ZrTi3Sb4 (P-3m1) was studied in r2SCAN meta-GGA, where its density equals 6.55 g/cm³, its energy above competing phases equals 4 meV/atom, its cohesive energy equals 4.36 eV/atom and its states at Fermi level equals 0.79 per eV per atom.